{"compound": "isolated neutral B–Si diatomic system", "system": "lowest electronic state found, relative to the separated-atom limit", "method": "scalar-relativistic ωB97M-V", "remark": "not checked against measurements", "interaction energy (0.3 Å apart) [eV]": 795.3, "interaction energy (0.35 Å apart) [eV]": 562.3, "interaction energy (0.4 Å apart) [eV]": 403.6, "interaction energy (0.45 Å apart) [eV]": 294.3, "interaction energy (0.5 Å apart) [eV]": 218.2, "interaction energy (0.6 Å apart) [eV]": 126.4}
{"compound": "isolated neutral In–Ta diatomic system", "system": "lowest electronic state found, relative to the separated-atom limit", "method": "scalar-relativistic CCSD(T)", "remark": "not checked against measurements", "interaction energy (0.45 Å apart) [eV]": 5490.8, "interaction energy (1 Å apart) [eV]": 268.2}
{"compound": "isolated neutral Ba–Hg diatomic system", "system": "lowest electronic state found, relative to the separated-atom limit", "method": "scalar-relativistic CCSD(T)", "remark": "not checked against measurements", "interaction energy (0.45 Å apart) [eV]": 6544.2, "interaction energy (0.5 Å apart) [eV]": 4753.4, "interaction energy (0.6 Å apart) [eV]": 2655.6, "interaction energy (0.7 Å apart) [eV]": 1540.8, "interaction energy (0.9 Å apart) [eV]": 590.4, "interaction energy (1 Å apart) [eV]": 373.4}
{"compound": "isolated neutral C–Cu diatomic system", "system": "lowest electronic state found, relative to the separated-atom limit", "method": "scalar-relativistic LDA", "remark": "not checked against measurements", "interaction energy (0.9 Å apart) [eV]": 32.38, "interaction energy (1 Å apart) [eV]": 18.16, "interaction energy (1.1 Å apart) [eV]": 9.324, "interaction energy (1.2 Å apart) [eV]": 3.783, "interaction energy (1.3 Å apart) [eV]": 0.377, "interaction energy (1.4 Å apart) [eV]": -1.706}
{"compound": "an isolated pair of neutral Hf atoms", "system": "lowest electronic state found, relative to the separate atoms", "method": "scalar-relativistic r2SCAN", "remark": "not checked against measurements", "interaction energy (0.9 Å apart) [eV]": 429.5, "interaction energy (1 Å apart) [eV]": 254.0}
{"compound": "isolated neutral Sc–Au diatomic system", "system": "lowest electronic state found, relative to the separated-atom limit", "method": "scalar-relativistic LDA", "remark": "not checked against measurements", "interaction energy (0.3 Å apart) [eV]": 9354.0, "interaction energy (0.35 Å apart) [eV]": 6268.3, "interaction energy (0.4 Å apart) [eV]": 4305.0, "interaction energy (0.45 Å apart) [eV]": 3032.3, "interaction energy (0.5 Å apart) [eV]": 2195.5, "interaction energy (0.6 Å apart) [eV]": 1225.1}
{"compound": "isolated neutral Se–Pt diatomic system", "system": "lowest electronic state found, relative to the separated-atom limit", "method": "scalar-relativistic MP2", "remark": "not checked against measurements; lacks spin-orbit coupling, which matters here", "interaction energy (1.8 Å apart) [eV]": -1.159, "interaction energy (2 Å apart) [eV]": -3.798}
{"compound": "isolated neutral Ti–Cr diatomic system", "system": "lowest electronic state found, relative to the separated-atom limit", "method": "scalar-relativistic LDA", "remark": "not checked against measurements", "interaction energy (1.1 Å apart) [eV]": 25.67, "interaction energy (1.2 Å apart) [eV]": 12.03, "interaction energy (1.3 Å apart) [eV]": 4.072, "interaction energy (1.4 Å apart) [eV]": -0.322, "interaction energy (1.5 Å apart) [eV]": -2.617, "interaction energy (1.6 Å apart) [eV]": -3.460}
{"compound": "isolated neutral Mg–Lu diatomic system", "system": "lowest electronic state found, relative to the separated-atom limit", "method": "scalar-relativistic LDA", "remark": "not checked against measurements", "interaction energy (0.6 Å apart) [eV]": 667.7, "interaction energy (0.7 Å apart) [eV]": 384.9, "interaction energy (0.8 Å apart) [eV]": 236.7, "interaction energy (0.9 Å apart) [eV]": 153.8, "interaction energy (1 Å apart) [eV]": 102.7, "interaction energy (1.1 Å apart) [eV]": 69.36}
{"compound": "isolated neutral Ar–Mo diatomic system", "system": "lowest electronic state found, relative to the separated-atom limit", "method": "scalar-relativistic Hartree-Fock", "remark": "not checked against measurements", "interaction energy (3.25 Å apart) [eV]": 0.188, "interaction energy (3.5 Å apart) [eV]": 0.113}
{"compound": "isolated neutral K–Zr diatomic system", "system": "lowest electronic state found, relative to the separated-atom limit", "method": "scalar-relativistic ωB97M-V", "remark": "not checked against measurements", "interaction energy (2 Å apart) [eV]": 3.119, "interaction energy (2.2 Å apart) [eV]": 1.446, "interaction energy (2.4 Å apart) [eV]": 0.609, "interaction energy (2.6 Å apart) [eV]": 0.114, "interaction energy (2.8 Å apart) [eV]": -0.207}
{"compound": "isolated neutral La–La diatomic system", "system": "lowest electronic state found, relative to the separated-atom limit", "method": "scalar-relativistic CCSD(T)", "remark": "not checked against measurements", "interaction energy (2.6 Å apart) [eV]": -2.024}
{"compound": "isolated neutral Na–W diatomic system", "system": "lowest electronic state found, relative to the separated-atom limit", "method": "scalar-relativistic CCSD(T)", "remark": "not checked against measurements; lacks spin-orbit coupling, which matters here", "interaction energy (1.5 Å apart) [eV]": 12.82}
{"compound": "isolated neutral H–Cs diatomic system", "system": "lowest electronic state found, relative to the separated-atom limit", "method": "scalar-relativistic CCSD(T)", "remark": "not checked against measurements", "interaction energy (0.05 Å apart) [eV]": 10209.3, "interaction energy (0.07 Å apart) [eV]": 6371.4, "interaction energy (0.1 Å apart) [eV]": 3698.7, "interaction energy (0.125 Å apart) [eV]": 2567.0, "interaction energy (0.15 Å apart) [eV]": 1885.0, "interaction energy (0.2 Å apart) [eV]": 1134.9}
{"compound": "isolated neutral Si–Sc diatomic system", "system": "lowest electronic state found, relative to the separated-atom limit", "method": "scalar-relativistic LDA", "remark": "not checked against measurements", "interaction energy (0.15 Å apart) [eV]": 10303.4, "interaction energy (0.2 Å apart) [eV]": 5897.0, "interaction energy (0.25 Å apart) [eV]": 3724.2, "interaction energy (0.3 Å apart) [eV]": 2553.9, "interaction energy (0.35 Å apart) [eV]": 1782.2, "interaction energy (0.4 Å apart) [eV]": 1251.2}
{"compound": "an isolated pair of neutral Cu and As atoms", "system": "lowest electronic state found, relative to the separate atoms", "method": "scalar-relativistic MP2", "remark": "not checked against measurements", "interaction energy (2 Å apart) [eV]": -1.726}
{"compound": "isolated neutral H–N diatomic system", "system": "lowest electronic state found, relative to the separated-atom limit", "method": "scalar-relativistic ωB97M-V", "remark": "not checked against measurements", "interaction energy (0.6 Å apart) [eV]": 7.384, "interaction energy (0.7 Å apart) [eV]": 1.203, "interaction energy (0.8 Å apart) [eV]": -1.843, "interaction energy (0.9 Å apart) [eV]": -3.209}
{"compound": "an isolated pair of neutral Rb and Pb atoms", "system": "lowest electronic state found, relative to the separate atoms", "method": "scalar-relativistic CCSD(T)", "remark": "not checked against measurements", "interaction energy (0.45 Å apart) [eV]": 5023.0, "interaction energy (0.5 Å apart) [eV]": 3583.3, "interaction energy (0.6 Å apart) [eV]": 1961.5, "interaction energy (0.7 Å apart) [eV]": 1158.6, "interaction energy (0.8 Å apart) [eV]": 707.4, "interaction energy (0.9 Å apart) [eV]": 439.7}
{"compound": "isolated neutral Pd–Ir diatomic system", "system": "lowest electronic state found, relative to the separated-atom limit", "method": "scalar-relativistic ωB97M-V", "remark": "not checked against measurements", "interaction energy (0.4 Å apart) [eV]": 7933.2, "interaction energy (0.45 Å apart) [eV]": 5493.2, "interaction energy (0.5 Å apart) [eV]": 3904.2, "interaction energy (0.6 Å apart) [eV]": 2126.3, "interaction energy (0.7 Å apart) [eV]": 1218.8, "interaction energy (0.8 Å apart) [eV]": 708.4}
{"compound": "an isolated pair of neutral B and F atoms", "system": "lowest electronic state found, relative to the separate atoms", "method": "scalar-relativistic CCSD(T)", "remark": "not checked against measurements", "interaction energy (0.05 Å apart) [eV]": 9367.5, "interaction energy (0.07 Å apart) [eV]": 6008.7, "interaction energy (0.1 Å apart) [eV]": 3615.8, "interaction energy (0.125 Å apart) [eV]": 2554.0, "interaction energy (0.15 Å apart) [eV]": 1878.1, "interaction energy (0.2 Å apart) [eV]": 1102.0}
{"compound": "an isolated pair of neutral V and Fe atoms", "system": "lowest electronic state found, relative to the separate atoms", "method": "scalar-relativistic PBE0", "remark": "not checked against measurements", "interaction energy (0.2 Å apart) [eV]": 11046.6, "interaction energy (0.25 Å apart) [eV]": 6732.6, "interaction energy (0.3 Å apart) [eV]": 4304.3, "interaction energy (0.35 Å apart) [eV]": 2893.8, "interaction energy (0.4 Å apart) [eV]": 2040.4, "interaction energy (0.45 Å apart) [eV]": 1486.8}
{"compound": "an isolated pair of neutral O and Xe atoms", "system": "lowest electronic state found, relative to the separate atoms", "method": "scalar-relativistic r2SCAN", "remark": "not checked against measurements", "interaction energy (0.5 Å apart) [eV]": 864.8, "interaction energy (0.6 Å apart) [eV]": 494.1, "interaction energy (0.7 Å apart) [eV]": 301.4, "interaction energy (0.8 Å apart) [eV]": 190.3, "interaction energy (0.9 Å apart) [eV]": 119.2, "interaction energy (1 Å apart) [eV]": 72.72}
{"compound": "isolated neutral Mg–Hg diatomic system", "system": "lowest electronic state found, relative to the separated-atom limit", "method": "scalar-relativistic r2SCAN", "remark": "not checked against measurements", "interaction energy (0.6 Å apart) [eV]": 800.4, "interaction energy (0.7 Å apart) [eV]": 476.4, "interaction energy (0.8 Å apart) [eV]": 298.2, "interaction energy (0.9 Å apart) [eV]": 192.3, "interaction energy (1 Å apart) [eV]": 124.7, "interaction energy (1.1 Å apart) [eV]": 81.70}
{"compound": "isolated neutral Pt–Hg diatomic system", "system": "lowest electronic state found, relative to the separated-atom limit", "method": "scalar-relativistic r2SCAN", "remark": "not checked against measurements; lacks spin-orbit coupling, which matters here", "interaction energy (2 Å apart) [eV]": 2.556, "interaction energy (2.2 Å apart) [eV]": 0.019, "interaction energy (2.4 Å apart) [eV]": -0.773}
{"compound": "an isolated pair of neutral Ar and Ag atoms", "system": "lowest electronic state found, relative to the separate atoms", "method": "scalar-relativistic ωB97M-V", "remark": "not checked against measurements", "interaction energy (0.25 Å apart) [eV]": 8918.6, "interaction energy (0.3 Å apart) [eV]": 5952.1, "interaction energy (0.35 Å apart) [eV]": 4077.6, "interaction energy (0.4 Å apart) [eV]": 2846.2, "interaction energy (0.45 Å apart) [eV]": 2053.7, "interaction energy (0.5 Å apart) [eV]": 1521.1}
{"compound": "isolated neutral Rb–Au diatomic system", "system": "lowest electronic state found, relative to the separated-atom limit", "method": "scalar-relativistic CCSD(T)", "remark": "not checked against measurements", "interaction energy (1.8 Å apart) [eV]": 7.133, "interaction energy (2 Å apart) [eV]": 2.139, "interaction energy (2.2 Å apart) [eV]": -0.334, "interaction energy (2.4 Å apart) [eV]": -1.615}
{"compound": "isolated neutral Mg–Mn diatomic system", "system": "lowest electronic state found, relative to the separated-atom limit", "method": "scalar-relativistic r2SCAN", "remark": "not checked against measurements", "interaction energy (2.8 Å apart) [eV]": -0.013, "interaction energy (3 Å apart) [eV]": -0.132}
{"compound": "isolated neutral B–W diatomic system", "system": "lowest electronic state found, relative to the separated-atom limit", "method": "scalar-relativistic LDA", "remark": "not checked against measurements", "interaction energy (0.45 Å apart) [eV]": 786.8, "interaction energy (0.5 Å apart) [eV]": 572.0, "interaction energy (0.6 Å apart) [eV]": 319.1}
{"compound": "an isolated pair of neutral Si and As atoms", "system": "lowest electronic state found, relative to the separate atoms", "method": "scalar-relativistic LDA", "remark": "not checked against measurements", "interaction energy (0.5 Å apart) [eV]": 921.3, "interaction energy (0.6 Å apart) [eV]": 525.2, "interaction energy (0.7 Å apart) [eV]": 299.4, "interaction energy (0.8 Å apart) [eV]": 178.4, "interaction energy (0.9 Å apart) [eV]": 111.6, "interaction energy (1 Å apart) [eV]": 72.17}
{"compound": "isolated neutral F–Cr diatomic system", "system": "lowest electronic state found, relative to the separated-atom limit", "method": "scalar-relativistic CCSD(T)", "remark": "not checked against measurements", "interaction energy (0.45 Å apart) [eV]": 653.1, "interaction energy (0.5 Å apart) [eV]": 463.4, "interaction energy (0.6 Å apart) [eV]": 241.5, "interaction energy (0.7 Å apart) [eV]": 133.9, "interaction energy (0.8 Å apart) [eV]": 78.86, "interaction energy (0.9 Å apart) [eV]": 47.91}
{"compound": "isolated neutral Sc–Co diatomic system", "system": "lowest electronic state found, relative to the separated-atom limit", "method": "scalar-relativistic PBE0", "remark": "not checked against measurements", "interaction energy (0.5 Å apart) [eV]": 1045.5, "interaction energy (0.6 Å apart) [eV]": 534.8, "interaction energy (0.7 Å apart) [eV]": 283.6, "interaction energy (0.8 Å apart) [eV]": 158.2, "interaction energy (0.9 Å apart) [eV]": 91.58, "interaction energy (1 Å apart) [eV]": 53.25}
{"compound": "isolated neutral He–Ni diatomic system", "system": "lowest electronic state found, relative to the separated-atom limit", "method": "scalar-relativistic MP2", "remark": "not checked against measurements", "interaction energy (0.05 Å apart) [eV]": 11065.9, "interaction energy (0.07 Å apart) [eV]": 6963.2, "interaction energy (0.1 Å apart) [eV]": 4096.1, "interaction energy (0.125 Å apart) [eV]": 2874.2, "interaction energy (0.15 Å apart) [eV]": 2114.4, "interaction energy (0.2 Å apart) [eV]": 1234.9}